Compound & Symmetry & Functional & Remark & Formation enthalpy [eV atom⁻¹] \\
\hline
Sr2GaGeN & P21/m & SCAN & doubtful: it includes the strain energy of another functional's geometry & -0.76 \\
NiRh3Al8 & #221 & mBEEF & - & -0.72 \\
PdAg4Sn & #12 & MACE-MPA-0 (machine-learned potential) & - & -0.10 \\
RbNaZnS2 & #15 & GGA-PBEsol & - & -1.02 \\
Fe2In3GaSe8 & #5 & PET-OMat-S (machine-learned potential) & - & -0.41 \\
ZrNbO4 & #12 & GGA-PBEsol & - & -2.97 \\
TaCrAlC & #186 & PET-OMat-S (machine-learned potential) & - & -0.32 \\
RbAgO2 & #15 & r²SCAN+D3(BJ) & - & -0.75 \\